Simulation summary

With SOGGA, we obtain for SnCoIrV (F-43m, #216) a net magnetic moment μ of 0.74 μ_B/atom. Calculations on C5H10N2NiO8 (P-1, #2) (external pressure of 2 GPa) with LDA yield a net magnetic moment μ of 0.08 μ_B/atom. With HSE03, we obtain for Al2RuBi3O9 (P-3m1, #164) a net magnetic moment μ of 0.07 μ_B/atom. With HSE06, we obtain for cerium gallate (CeGaO3) (R-3c, #167) a net magnetic moment μ of 0.20 μ_B/atom.